Simulation summary

According to r²SCAN, Cd3BeSe4 (R3m) has a θ_D from elastic constants of 196.1 K.
At the HSE06 level, PdSi (Pm-3m, no. 221) shows a formation enthalpy of -0.34 eV per atom. Measurements on PdSi (Pnma) find a formation enthalpy of -54 kJ/mol, or -0.28 eV/atom.
At the r²SCAN level, Rb₂TeO₂F₄ (I4/m, no. 87) (-2.25% [100] uniaxial strain) (remark: doubtful: two programs disagree under PBEsol) shows an extinction coefficient k at 193 nm of 0.126.
At the HSE06 level, Gd2Li2In (P4/mbm) shows a magnetic moment per atom of 3.30 μB per atom.
At the HSE06 level, Cd4SiGe3N8 (P-4) shows a volume of 12.7 Å3/atom.
At the r2SCAN-L level, C₄H₇BrINTe₂ (Cc, no. 9) (uniaxially strained by +2% along [001], zero transverse strain) (remark: doubtful: a control may not isolate what it is meant to, or may not be quite as described) shows a theoretical band-gap energy of 2.02 eV.
According to PBEsol, GaNb₁₅ (Pm-3m, no. 221) has an average DOS within approximately ±0.4 eV of the Fermi level of 1.119 states/eV per atom.
According to PBEsol, GaCo₄Sc₅ (P4/mmm, no. 123) (+0.8% [100] uniaxial strain) has an average DOS within approximately ±0.2 eV of the Fermi level of 0.512 states/eV per atom, a spin polarization near E_F of 14.05 %, a maximum spin magnetic moment on a single atom of 0.387 Bohr magnetons, an energy difference ΔE with respect to the unstrained lattice of 0.310 meV/atom and a longitudinal stress in uniaxial tension (+) or compression (−) of 1.037 GPa.
According to LDA+SOC, AuSbAs (P2₁3, no. 198) (pressurized to 1 GPa) has an average DOS within approximately ±0.4 eV of the Fermi level of 0.414 states/eV per atom.
According to r²SCAN, Hf4RuN4 (I4/m) has a calculated density of 13.06 g/cc, a mean nearest-neighbour distance of 2.172 Å, an a-axis lattice constant of 7.054 Å, a unit cell dimension c of 4.453 Å and an avg. NN distance at the Ru site (4 neighbors) of 2.295 Å.
According to WC, Ta2Co (I4/mcm) (+2% biaxial strain in the (110) plane) has a theoretical band-gap energy of 0.00 eV. Experiment gives unstrained Ta2Co (C16, I4/mcm) a band gap of 0 eV (a metal, no gap).
At the PBEsol level, Sr2In6Ga (P-3m1) (on the lattice of Sr2In6Sn) shows a theoretical band-gap energy of 0.00 eV.